First-principles data

r2SCAN ΔSCF on r2SCAN+rVV10 geometries gives an O atom (in ClMoO2; bonded to Mo, and to Zn of the surface) of the adsorbed product of the step MoO2Cl2 → MoO2Cl* + Cl* on bare wurtzite ZnO(10-10) surface (coverage 0.75 per nm²) (remark: not checked against measurements; the product may have lower forms; less sure, as electrons probably drifted into a level that the hole pulls down) a core-level O 1s binding-energy shift (relative to O bonded to Mo in gaseous MoO2Cl2) of -2.29 eV and a final-state (screening) part of the O 1s shift (relative to O bonded to Mo in gaseous MoO2Cl2) of -1.71 eV.
r2SCAN ΔSCF on HSE06 geometries predicts that an O atom (bonded to 3 Zr at 2.04 to 2.15 Å; 1.8 Å into the monoclinic ZrO2 from the interface) in a stack of monoclinic ZrO2(001) on amorphous SiO2 (remark: atoms' shifts narrowly missed their lab check; one small model of the interface) has a core-level O 1s binding-energy shift (relative to the mean line inside the monoclinic ZrO2) of -0.09 eV.